PET-OMat-S (machine-learned potential) gives a neutral In vacancy in Al₅InSb₆ (Pm, #6) (48-atom cell, from the pure elements) an energy of formation of 2.1 eV. rSCAN gives a neutral Ga-on-As antisite (site 2 of 3) in ordered GaP₀.₁₂₅As₀.₈₇₅ (Fmm2, #42) (32-atom cell, from the pure elements) (remark: doubtful: it includes the strain energy of another functional's geometry) an energy of formation of 2.1 eV. HSE06 hybrid DFT gives a neutral K self-interstitial in KNaPdS₂ (Cmc2₁, #36) (50-atom cell, from the pure elements) (remark: doubtful: it includes the strain energy of another functional's geometry) an energy of formation of 1.2 eV. HSE06 hybrid DFT gives a neutral Ir vacancy in Cu₇Ir (Fm3̄m, #225) (32-atom cell, Cu-rich) (remark: doubtful: it includes the strain energy of another functional's geometry) an energy of formation of 1.7 eV. PET-OMAD-S (machine-learned potential) predicts that a neutral Pd vacancy (site 1 of 5) in AgPd₁₄Sc (P4/mmm, #123) (32-atom cell, from the pure elements) has an energy of formation of 1.6 eV. r2SCAN+rVV10 predicts that a neutral Cu interstitial in Si4C (Imm2) (30-atom cell, C-rich) has an energy of formation of 1.8 eV. PET-MAD-S 1.6 (machine-learned potential) predicts that a neutral La vacancy in In₃La₃Pt₂ (P6̄2m, #189) (24-atom cell, from the pure elements) has an energy of formation of 3.5 eV. vdW-DF predicts that a neutral Sc-on-Ni antisite in AuNi₂Sc (P4/mmm, #123) (32-atom cell, from the pure elements) (remark: doubtful: it includes the strain energy of another functional's geometry) has an energy of formation of 1.5 eV. r2SCAN+rVV10 gives a neutral In vacancy in Mg2Ni3In (P63/mmc) (36-atom cell, from the pure elements) (remark: doubtful: it includes the strain energy of another functional's geometry) an energy of formation of 2.3 eV. PET-MAD-S 1.6 (machine-learned potential) predicts that a neutral Ta vacancy (site 2 of 7) in Ta13Nb3 (Amm2) (32-atom cell, Nb-rich) has an energy of formation of 2.8 eV. r2SCAN+D3(BJ)-ATM gives a neutral V vacancy (next to 6 N) in Ti3V2CN4 (I4mm) (50-atom cell, from the pure elements) an energy of formation of 1.5 eV. HSE06 hybrid DFT predicts that a neutral O vacancy (site 2 of 6) in angelellite (As₂Fe₄O₁₁) (34-atom cell, from the pure elements) (remark: not the ground state) has an energy of formation of 2.4 eV.